r²SCAN+rVV10 predicts that tetragonal PbSnF4 has a volume of 15.6 A^3/atom.
G0W0 with spin-orbit coupling gives monoclinic As3 Ga2 In1 in #9 a calculated band gap of 0.92 eV.
the study of a defect (r²SCAN, against HSE06's band edges) gives Co_i in tetragonal As4 Hg1 Mg1 Si2 in #82 an E_f(defect) at E_F = (E_V + E_C)/2 for the most favorable chemical potentials of 2.54 eV and a ΔE_f of the interstitial (E_F at mid-gap, μ of the pure element) of 1.66 eV.
r²SCANh gives triclinic Cd15 Mg8 S24 Zn1 in #1 a calculated energy gap including spin-orbit interaction of 3.03 eV, a crystal density of 3.90 g/cm³ and a signed distance to the hull of all other phases (positive above) of 10 meV per atom.
r²SCAN, harmonic predicts that CaRh2O4 in Pnma has a lowest Γ-point optical phonon frequency (r2SCAN, negative if imaginary) of 97 1/cm, a maximum Γ-point phonon frequency ω_max (r²SCAN, no non-analytic term correction) of 662 1/cm, a min. cell-doubling phonon freq. (r2SCAN, imaginary as negative) of 49 1/cm, a largest imaginary phonon frequency (r2SCAN, given as negative, 0 if none) of 0 1/cm, a phonon cutoff frequency from r2SCAN of 668 1/cm and an average phonon frequency (r2SCAN) of 376 1/cm.
r²SCAN+rVV10 gives VSb7As24Te48 in Cm a crystal density of 5.91 g/cm³, a signed distance to the hull of all other phases (positive above) of 29 meV per atom and a cohesive energy of 2.75 eV/atom.
r2SCAN meta-GGA predicts that MAX-phase Mo2GaC(10-10) surface has a DFT-r2SCAN adsorption energy of atomic oxygen of -0.90 eV, a DFT-r2SCAN adsorption energy of atomic nitrogen of -0.72 eV and a r2SCAN-calculated ΔΔE_ads(N − O) of 0.172 eV.
an optimally tuned hybrid (PBE-based) gives cubic BAs a tuned short-range Fock exchange fraction α of 23.9 % and a spread Ω of the Wannier function used in the optimal tuning of 2.96 Å².
r2SCAN meta-GGA gives monoclinic Re1 S32 Ti15 in #8 a shear modulus of 33 GPa and an E of 80 GPa.
r2SCAN meta-GGA gives monoclinic C8 Nb15 Y1 in #8 (NM calculation) a crystal density of 7.56 g/cm³, a cohesive energy of 7.24 eV/atom and a total density of states (TDOS) at E_F of 0.473 per eV per atom.
the study of a defect (r²SCAN, against HSE06's band edges) predicts that O_i in monoclinic Cu2 In2 S3 Te1 in #5 has an E_f(defect) at E_F = (E_V + E_C)/2 for the most favorable chemical potentials of 1.76 eV and a ΔE_f of the interstitial (E_F at mid-gap, μ of the pure element) of -0.47 eV.
r²SCAN+rVV10 gives monoclinic Br4 Gd1 Na1 in #13 a shear modulus of 8 GPa and an E of 22 GPa.